Calculated properties

[r2SCAN] Co4MgSc5 [P4/mmm]: maximum local magnetic moment = 1.27 μB, net magnetization = 0.10 T, absolute spin polarisation at the Fermi level = 38 %, magnetic energy difference ΔE = E_other − E_FM (lowest-energy other order) = 6 meV per magnetic atom
[r2SCAN] Al2Pt2Th [P4/nmm] (remark: the magnetic order is undecided): maximum local magnetic moment = 0.08 μB, net magnetization = 0.03 T, absolute spin polarisation at the Fermi level = 3 %